DFT results

[transition-state theory on rev-vdW-DF2//r2SCAN+rVV10] bare (111) face of platinum, reaction Ru(tmm)(CO)3 → Ru(tmm)(CO)2* + CO* (Ru(tmm)(CO)3 = tricarbonyl(trimethylenemethane)ruthenium) at a full inhibitor layer of ethanol (bound by EtOH → C2H5O* + ½ H2; 4.2 per nm²), less one molecule per cell,, 1.67 nm² surface unit cell, gas-phase pressure of 10 Pa (remark: not checked against measurements; from a constrained structure, not a true saddle; the product can fall back, so it assumes a further step that takes 1 s; the top may be a constrained point on the way into the layer; with estimated vibrations): log10 of the site-normalised net rate (s⁻¹) at 150 °C, parallel reactions not considered = -12.9, log10 of the site-normalised net rate (s⁻¹) at 250 °C, parallel reactions not considered = -13.0, log10 of the site-normalised net rate (s⁻¹) at 350 °C, parallel reactions not considered = -13.1
[transition-state theory on ωB97M-V//r2SCAN+rVV10] amorphous Al₂O₃ surface with an OH density of 7.2 nm⁻², reaction [C4H9O3P]H* + Mo(NtBu)2(NMe2)2 → [C4H9O3P]Mo(NtBu)2(NMe2)* + HNMe2 (Mo(NtBu)2(NMe2)2 = bis(tert-butylimido)bis(dimethylamido)molybdenum) at a full inhibitor layer of butylphosphonic acid (bound by BuPO3H2 + OH* → PC4H10O3* + H2O; 5.4 per nm²), 1.11 nm² surface unit cell, gas-phase pressure of 10 Pa (remark: not checked against measurements; a chelated product may be lower; crowded by its periodic images; one patch of a glass that a learned potential made; the reference layer relaxed to a lower form; the slab has a lower form; with estimated vibrations): log10 of the site-normalised net rate (s⁻¹) at 150 °C, parallel reactions not considered = -6.5, log10 of the site-normalised net rate (s⁻¹) at 250 °C, parallel reactions not considered = -5.9, log10 of the site-normalised net rate (s⁻¹) at 350 °C, parallel reactions not considered = -5.5
[transition-state theory on optB88-vdW//r2SCAN+rVV10] bare TiN(100) surface, reaction GaMe3 → C3H8Ga* + H* (by C-H scission, with the H going to the surface's N; GaMe3 = trimethylgallium), 1.16 nm² surface unit cell, gas-phase pressure of 10 Pa (remark: r2SCAN+rVV10 missed its lab check on sticking probabilities; the product can fall back, so it assumes a further step that takes 1 s; with estimated vibrations): log10 of the site-normalised net rate (s⁻¹) at 150 °C, parallel reactions not considered = -14.9, log10 of the site-normalised net rate (s⁻¹) at 250 °C, parallel reactions not considered = -14.6, log10 of the site-normalised net rate (s⁻¹) at 350 °C, parallel reactions not considered = -14.7, log10 of the site-normalised net rate (s⁻¹) at 450 °C, parallel reactions not considered = -14.7
[transition-state theory on rev-vdW-DF2//r2SCAN+rVV10] bare (0001) face of ruthenium, reaction HfCp(NMe2)3 → C11H22HfN3* + H* (by C-H scission; HfCp(NMe2)3 = (cyclopentadienyl)tris(dimethylamido)hafnium) at a full inhibitor layer of HCOOH (bound by HCOOH → CHO2* + ½ H2; 7.6 per nm²), less one molecule per cell,, 1.57 nm² surface unit cell, gas-phase pressure of 10 Pa (remark: not checked against measurements; a product has no bond to the surface, and might desorb; an unconfirmed saddle; assumes that the H is carried off; the inhibitors move aside, over an unknown barrier; with estimated vibrations): log10 of the site-normalised net rate (s⁻¹) at 150 °C, parallel reactions not considered = -7.1, log10 of the site-normalised net rate (s⁻¹) at 250 °C, parallel reactions not considered = -7.1, log10 of the site-normalised net rate (s⁻¹) at 350 °C, parallel reactions not considered = -7.0
[transition-state theory on optB88-vdW//r2SCAN+rVV10] amorphous Si3N4 with 4.3 NH2 and 4.3 NH per nm², reaction N-H* + Ru(EtCp)(dmpd) → N-Ru(dmpd)* + EtCpH (Ru(EtCp)(dmpd) = (2,4-dimethylpentadienyl)(ethylcyclopentadienyl)ruthenium) at a full inhibitor layer of butanal (bound by butanal → C4H8O*; 0.9 per nm²), 1.16 nm² cell, gas at 10 Pa (remark: not checked against measurements; crowded by its periodic images; its edge-sharing tetrahedra may be unusually reactive; one patch of a glass that a learned potential made; the product can fall back, so it assumes a further step that takes 1 s; the slab has a lower form; with estimated vibrations): log10 of the site-normalised net rate (s⁻¹) at 150 °C, parallel reactions not considered = -15.7, log10 of the site-normalised net rate (s⁻¹) at 250 °C, parallel reactions not considered = -14.9, log10 of the site-normalised net rate (s⁻¹) at 350 °C, parallel reactions not considered = -12.6
[transition-state theory on r2SCAN+rVV10] bare (111) face of copper, reaction Hf(OtBu)4 → Hf(OtBu)3* + OtBu* (Hf(OtBu)4 = tetrakis(tert-butoxo)hafnium) at a full inhibitor layer of butylphosphonic acid (bound by BuPO3H2 → PC4H10O3* + ½ H2; 5.4 per nm²), less one molecule per cell,, 1.48 nm² surface unit cell, gas-phase pressure of 10 Pa (remark: not checked against measurements; a surface atom is drawn up, over an unknown barrier; from a constrained structure, not a true saddle; the final products' energy is unknown; the inhibitors move aside, over an unknown barrier; the reference layer relaxed to a lower form; with estimated vibrations): log10 of the site-normalised net rate (s⁻¹) at 150 °C, parallel reactions not considered = -41.1, log10 of the site-normalised net rate (s⁻¹) at 250 °C, parallel reactions not considered = -34.1, log10 of the site-normalised net rate (s⁻¹) at 350 °C, parallel reactions not considered = -29.3
[transition-state theory on optB88-vdW//r2SCAN+rVV10] amorphous SiO₂ surface with an OH density of 4.1 nm⁻², reaction Ru(chd)(CO)3 → Ru(chd)(CO)2* + CO (Ru(chd)(CO)3 = tricarbonyl(1,3-cyclohexadiene)ruthenium) at a full inhibitor layer of acetic acid (bound by AcOH + OH* → C2H3O2* + H2O; 3.4 per nm²), 1.45 nm² surface unit cell, gas-phase pressure of 10 Pa (remark: not checked against measurements; one patch of a glass that a learned potential made; the slab has a lower form; with estimated vibrations): log10 of the site-normalised net rate (s⁻¹) at 150 °C, parallel reactions not considered = -9.1, log10 of the site-normalised net rate (s⁻¹) at 250 °C, parallel reactions not considered = -7.4, log10 of the site-normalised net rate (s⁻¹) at 350 °C, parallel reactions not considered = -6.2
[transition-state theory on rev-vdW-DF2//r2SCAN+rVV10] disordered RuO2 layer on Ru(0001), with 3.8 OH per nm² (a model of ruthenium's native oxide), reaction Ru(EtCp)2 → C14H17Ru* + H* (by C-H scission, on the surface's metal atoms; Ru(EtCp)2 = bis(ethylcyclopentadienyl)ruthenium) at a full inhibitor layer of (dimethylamino)trimethylsilane (bound by SiMe3(NMe2) + H* → SiC3H9* + C2H7N; 2.5 per nm²), less one molecule per cell,, 1.57 nm² cell, gas at 10 Pa (remark: not checked against measurements; from a constrained structure, not a true saddle; its electronic state is in doubt; one patch of a glass that a learned potential made; other bonds change too; the product can fall back, so it assumes a further step that takes 1 s; with estimated vibrations): log10 of the site-normalised net rate (s⁻¹) at 150 °C, parallel reactions not considered = -15.6, log10 of the site-normalised net rate (s⁻¹) at 250 °C, parallel reactions not considered = -15.5, log10 of the site-normalised net rate (s⁻¹) at 350 °C, parallel reactions not considered = -15.5
[transition-state theory on HSE06-D3(BJ)//r2SCAN+rVV10] amorphous TiO₂ surface with an OH density of 4.1 nm⁻², reaction O-H* + Hf(OiPr)4 → O-Hf(OiPr)3* + iPrOH (Hf(OiPr)4 = tetraisopropoxohafnium), 1.46 nm² surface unit cell, gas-phase pressure of 10 Pa (remark: r2SCAN+rVV10 missed its lab check on sticking probabilities; includes a surface proton's move; no saddle was found; one patch of a glass that a learned potential made; the path is probably at a poor site): log10 of the site-normalised net rate (s⁻¹) at 150 °C, parallel reactions not considered = 3.0, log10 of the site-normalised net rate (s⁻¹) at 250 °C, parallel reactions not considered = 4.0, log10 of the site-normalised net rate (s⁻¹) at 350 °C, parallel reactions not considered = 4.0, log10 of the site-normalised net rate (s⁻¹) at 450 °C, parallel reactions not considered = 4.0
[transition-state theory on HSE06-D3(BJ)//r2SCAN+rVV10] amorphous WO₃ slab with a surface OH density of 4.1 per nm², modeling the native oxide on tungsten, reaction O-H* + MoCl5 → O-MoCl4* + HCl at a full inhibitor layer of butanethiol (bound by BuSH + OH* → C4H9S* + H2O; 4.1 per nm²), less one molecule per cell,, 1.46 nm² surface unit cell, gas-phase pressure of 10 Pa (remark: not checked against measurements; a structure isn't fully relaxed; from a constrained structure, not a true saddle; one patch of a glass that a learned potential made; the constraint may raise the top; the true top may be higher; with estimated vibrations): log10 of the site-normalised net rate (s⁻¹) at 250 °C, parallel reactions not considered = 1.3, log10 of the site-normalised net rate (s⁻¹) at 400 °C, parallel reactions not considered = 1.5, log10 of the site-normalised net rate (s⁻¹) at 550 °C, parallel reactions not considered = 1.2
[transition-state theory on rev-vdW-DF2//r2SCAN+rVV10] bare (110) face of tungsten, reaction HfCp(NMe2)3 → Hf(C5H5)(NMe2)2* + NMe2* (HfCp(NMe2)3 = (cyclopentadienyl)tris(dimethylamido)hafnium) at a full inhibitor layer of methanesulfonic acid (bound by MeSO3H → CH3SO3* + ½ H2; 6.1 per nm²), less one molecule per cell,, 1.48 nm² surface unit cell, gas-phase pressure of 10 Pa (remark: not checked against measurements; a lower path may exist; from a constrained structure, not a true saddle; the final products' energy is unknown; the inhibitors move aside, over an unknown barrier; with estimated vibrations): log10 of the site-normalised net rate (s⁻¹) at 150 °C, parallel reactions not considered = -73.2, log10 of the site-normalised net rate (s⁻¹) at 250 °C, parallel reactions not considered = -60.6, log10 of the site-normalised net rate (s⁻¹) at 350 °C, parallel reactions not considered = -52.0
[transition-state theory on r2SCAN+rVV10] hydroxylated monoclinic ZrO2(-111), with 4.5 bridging OH per nm², reaction O-H* + Hf(NMe2)4 → O-Hf(NMe2)3* + HNMe2 (Hf(NMe2)4 = tetrakis(dimethylamido)hafnium) at a full inhibitor layer of butanethiol (bound by BuSH + OH* → C4H9S* + H2O; 3.0 per nm²), less one molecule per cell,, 1.33 nm² cell, gas at 10 Pa (remark: not checked against measurements; an unconfirmed saddle; the separated products may be too high; with estimated vibrations): log10 of the site-normalised net rate (s⁻¹) at 150 °C, parallel reactions not considered = 1.0, log10 of the site-normalised net rate (s⁻¹) at 250 °C, parallel reactions not considered = -0.7, log10 of the site-normalised net rate (s⁻¹) at 350 °C, parallel reactions not considered = -1.9
[transition-state theory on ωB97M-V//r2SCAN+rVV10] amorphous HfO2 with 6.7 OH per nm², reaction O-H* + AlMe2(OiPr) → O-AlMe2* + iPrOH (AlMe2(OiPr) = isopropoxodimethylaluminium), 1.19 nm² cell, gas at 10 Pa (remark: r2SCAN+rVV10 missed its lab check on sticking probabilities; includes a rearrangement of the surface; one patch of a glass that a learned potential made): log10 of the site-normalised net rate (s⁻¹) at 150 °C, parallel reactions not considered = 4.1, log10 of the site-normalised net rate (s⁻¹) at 250 °C, parallel reactions not considered = 4.3, log10 of the site-normalised net rate (s⁻¹) at 350 °C, parallel reactions not considered = 4.3, log10 of the site-normalised net rate (s⁻¹) at 450 °C, parallel reactions not considered = 4.3
[transition-state theory on r2SCAN+rVV10] bare (110) face of molybdenum, reaction MoCp2H2 → MoH(C5H5)2* + H* (MoCp2H2 = bis(cyclopentadienyl)dihydridomolybdenum) at a full inhibitor layer of bis(dimethylamino)dimethylsilane (bound by SiMe2(NMe2)2 → SiC6H17N2* + ½ H2; 2.0 per nm²), less one molecule per cell,, 1.54 nm² surface unit cell, gas-phase pressure of 10 Pa (remark: not checked against measurements; with estimated vibrations): log10 of the site-normalised net rate (s⁻¹) at 150 °C, parallel reactions not considered = 4.2, log10 of the site-normalised net rate (s⁻¹) at 250 °C, parallel reactions not considered = 4.2, log10 of the site-normalised net rate (s⁻¹) at 350 °C, parallel reactions not considered = 4.1
[transition-state theory on r2SCAN+rVV10] 2×1-reconstructed Si(100) with both atoms of each dimer terminated by one Cl apiece, reaction Cl* + SiH4 → H* + SiH3Cl, 1.18 nm² surface unit cell, gas-phase pressure of 10 Pa (remark: this method missed its lab check on sticking probabilities): log10 of the site-normalised net rate (s⁻¹) at 150 °C, parallel reactions not considered = -16.1, log10 of the site-normalised net rate (s⁻¹) at 250 °C, parallel reactions not considered = -12.7, log10 of the site-normalised net rate (s⁻¹) at 350 °C, parallel reactions not considered = -10.4, log10 of the site-normalised net rate (s⁻¹) at 450 °C, parallel reactions not considered = -8.7
[transition-state theory on rev-vdW-DF2//r2SCAN+rVV10] a-Si₂N₂O with mixed termination (1.7 NH₂ + 3.4 OH + 3.4 NH per nm²), reaction O-H* + Si2H6 → O-SiH2(SiH3)* + H2, 1.18 nm² surface unit cell, gas-phase pressure of 10 Pa (remark: this method missed its lab check on sticking probabilities; its edge-sharing tetrahedra may be unusually reactive; one patch of a glass that a learned potential made; the slab has a lower form): log10 of the site-normalised net rate (s⁻¹) at 150 °C, parallel reactions not considered = -10.5, log10 of the site-normalised net rate (s⁻¹) at 250 °C, parallel reactions not considered = -8.4, log10 of the site-normalised net rate (s⁻¹) at 350 °C, parallel reactions not considered = -6.9, log10 of the site-normalised net rate (s⁻¹) at 450 °C, parallel reactions not considered = -5.8